The (111) surface of Ag2MgSiTeS3 (Cm) was studied in r2SCAN meta-GGA, where its E_surf equals 0.38 J/m².
Within Boltzmann equation in r²SCAN, rhombohedral Zr7Ca2O16 (R-3) is found to have a relative coherence contribution to the lattice thermal conductivity at 300 K (BTE, r2SCAN) of 16.53 %, a ratio of κL in the most conductive direction to that in the least conductive at 300 K (Boltzmann transport, r²SCAN) of 1.04, a r2SCAN BTE phonon thermal conductivity κph in the direction of poorest heat conduction at 300 K of 4.53 W/m-K, a ⟨Γ/ω⟩ (phonon BTE, r2SCAN, 300 K) of 2.81 %, a lattice thermal conductivity (κxx + κyy + κzz)/3 at 300 K (r2SCAN, BTE) of 4.65 W/m-K and an average lattice thermal conductivity at 300 K for a grain size of 20 nm (r2SCAN) of 2.37 W/m-K.
η-Hf3N2 (R-3m) was studied in Ziman's formula (on r²SCAN's electron-phonon coupling, with PBEsol's spin-orbit correction), where its (1/ρ)(dρ/dT) of the phonon-limited resistivity at 300 K in r2SCAN with any SOC correction equals 0.411 % per K.
tetragonal Lu2Ba3O6 (I4/mmm) was studied in r2SCAN meta-GGA, where its calculated band-gap energy equals 2.76 eV.